Computed values

According to DFT (r2SCAN), interstitial Sb diffusion in Ta$_{2}$AlC (P6$_{3}$/mmc, #194) has a local magnetic moment on Sb in the most stable configuration of 0 Bohr magnetons, a defect relaxation volume in the ground state of 16.9 Å3, a shortest Sb-Ta distance in the lowest-energy state of 2.84 Å and a shortest Sb-Al distance in the lowest-energy state of 3.15 Å.